DFT results

atomistic model 4 of SiO₂ on the (001) surface of silicon, O atom (bonded to 2 Si at 1.62 to 1.66 Å with an angle of 132°; 3.5 Å from the defect's centre; 1.2 Å into the amorphous SiO2 from the interface) at a Si dangling bond (backed by three Si, a model of the Pb1 centre) (charge -1; 0.5 Å into the Si from the interface) in a stack; HSE06 ΔSCF (remark: atoms' shifts narrowly missed their lab check; one small model of the interface); ΔBE (O 1s, same atom, with defect minus without): -0.72 eV
amorphous In-Zn oxide (In:Zn = 1:3), O atom (neighbours Zn at 1.99 Å (which has 3 O), Zn at 2.02 Å (4 O), In at 2.13 Å (6 O), In at 2.30 Å (6 O)), defect-free, quenched sample 4; r²SCAN ΔSCF (remark: not checked against measurements; a learned potential made the glass); O 1s binding energy relative to the average for oxygen in the defect-free film: 0.39 eV
monoclinic HfO2 (space group P21/c), interstitial F next to interstitial F, charge -2, atom: O with 3 Hf at 2.06 to 2.12 Å, 1 F at 2.25 Å and 2 O at 2.46 to 2.67 Å, 2.3 Å from the defect; HSE06 ΔSCF on r²SCAN geometries (remark: such values missed their lab check); O 1s XPS chemical shift vs. the equivalent site in the defect-free crystal: -0.71 eV; O 1s core-level binding energy shift relative to the average over O sites in the perfect crystal: -0.97 eV
amorphous In-Ga-Zn oxide (In:Ga:Zn = 2:1:1), hydroxyl's O at interstitial H (charge -1; with two electrons trapped on metals); r²SCAN ΔSCF (remark: a learned potential made the glass; without the cell's charged background, about 0.2 eV higher per unit of positive charge; most sites may ionize in a larger cell; some sites aren't minima in HSE06; most sites include a lasting rearrangement of the glass; most sites are probably less stable than at charge +1); average O 1s binding energy shift of 27 sites with respect to the O average in the defect-free film: 1.15 eV; ΔBE(O 1s) relative to the O mean in the defect-free film (min of 27 sites): 0.13 eV; O 1s core-level binding energy shift relative to the O average in the defect-free film (maximum over 27 sites): 2.46 eV; mean core-level binding-energy shift ΔE_B of O 1s (5 sites bonded to 2 In and 1 Zn, zero at the O average of the defect-free film): 1.15 eV; average O 1s binding energy shift of the 6 O atoms coordinated by 3 In, with respect to the O average in the defect-free film: 1.19 eV; mean core-level binding-energy shift ΔE_B of O 1s (4 sites bonded to 1 In and 1 Ga, zero at the O average of the defect-free film): 1.02 eV
amorphous oxide of In and Zn in the atomic ratio 1:2, O atom (neighbours Zn at 1.96 Å (which has 4 O), In at 2.07 Å (4 O), In at 2.12 Å (6 O), Zn at 2.49 Å (4 O); 2.58 Å from the defect) at interstitial H (charge -1; as H on metal; nearest metals Zn at 1.7 Å, Zn at 1.8 Å, In at 2.1 Å, Zn at 3.1 Å and Zn at 3.7 Å); r²SCAN ΔSCF (remark: not checked against measurements; a learned potential made the glass; usually not the lowest form at this charge; without the cell's charged background, about 0.2 eV higher per unit of positive charge); O 1s binding energy relative to the average for oxygen in the defect-free film: -0.14 eV
monoclinic zirconium(IV) oxide (space group P2₁/c), Pt-for-Zr substitution, charge 0, atom: O with 1 Pt at 1.98 Å and 2 Zr at 2.08 to 2.12 Å, 2.0 Å from the defect; r²SCAN ΔSCF (remark: such values missed their lab check); O 1s XPS chemical shift vs. the equivalent site in the defect-free crystal: 0.62 eV; O 1s core-level binding energy shift relative to the average over O sites in the perfect crystal: 0.40 eV; O 1s initial-state CLS vs. the equivalent site in defect-free bulk: 0.90 eV; ΔE_B(O 1s) due to final-state effects (vs. the same site in the pristine host): -0.28 eV
silanol-terminated SiO₂ (α-cristobalite, (101) face) with 4.9 single ≡Si–OH sites per nm², O atom (in C4H10AlO4; bonded to O and Al) of the adsorbed product of the step O-AlMe(OiPr)* + O3 → O-Al(OiPr)(OOOMe)* (earlier: AlMe2(OiPr) monomer binds at O-H and loses Me as CH4), surface concentration Γ = 0.61 nm⁻²; r²SCAN ΔSCF on r²SCAN+rVV10 geometries (remark: not checked against measurements; the product may have lower forms; less sure, as electrons probably drifted into a level that the hole pulls down); ΔE_B(O 1s) relative to O-bound O in O₃ gas: -3.28 eV; final-state effect on the oxygen 1s core-level shift from oxygen bonded to another O atom in an isolated O₃ molecule: -1.45 eV
amorphous InGaZnO4 with 6.9 OH per nm², O atom (bonded to O, and to Ga of the surface) of intact adsorbed O3, coverage 0.86 per nm²; HSE06 ΔSCF on r²SCAN+rVV10 geometries (remark: not checked against measurements; one small patch, and a learned potential made the glass; the surface is metastable, as it has a lower form; a bond of the surface opens); ΔE_B(O 1s) relative to O-bound O in O₃ gas: -5.01 eV
bare Cu(111) surface, O atom (bonded to H and C) of intact adsorbed ethylene glycol, surface concentration Γ = 1.14 nm⁻²; PBEsol ΔSCF on r²SCAN+rVV10 geometries (remark: not checked against measurements); core-level O 1s binding-energy shift (relative to O bonded to H and C in gaseous glycol, 1.43 Å from its heavy neighbour, after adding the adsorbate-free surface's work function): -1.82 eV
amorphous In-Ga-Zn oxide (In:Ga:Zn = 1:2:1), O atom (neighbours Ga at 1.85 Å (which has 4 O), Ga at 1.96 Å (4 O), In at 2.11 Å (6 O); 3.69 Å from the defect) at interstitial H (charge -1; as H on metal; nearest metals Zn at 1.6 Å, Ga at 1.8 Å, In at 3.1 Å, Ga at 3.2 Å and Ga at 3.2 Å); LAK ΔSCF on r²SCAN geometries (remark: not checked against measurements; a learned potential made the glass; usually not the lowest form at this charge; without the cell's charged background, about 0.2 eV higher per unit of positive charge); O 1s binding energy relative to the average for oxygen in the defect-free film: -0.74 eV
bixbyite In2O3 (space group Ia-3), Zn on In's site, charge -1, on the In site with 6 O at 2.18 Å, atom: O with 3 In at 2.11 to 2.20 Å and 1 Zn at 2.17 Å, 2.2 Å from the defect; HSE06 ΔSCF on r²SCAN geometries (remark: such values missed their lab check); O 1s core-level shift relative to the perfect crystal: -0.70 eV
amorphous In-Ga-Zn oxide (In:Ga:Zn = 1:3:2), O atom (neighbours Ga at 1.82 Å (which has 4 O), Zn at 1.94 Å (4 O), Zn at 1.98 Å (4 O); 2.89 Å from the defect) at an O vacancy (charge +2; the missing O was bonded to 3 Ga; nearest metals Ga at 2.3 Å, Ga at 2.6 Å, Ga at 2.8 Å, Ga at 2.8 Å and Zn at 2.9 Å); LAK ΔSCF on r²SCAN geometries (remark: not checked against measurements; a learned potential made the glass; without the cell's charged background, about 0.2 eV higher per unit of positive charge); O 1s binding energy relative to the average for oxygen in the defect-free film: 0.15 eV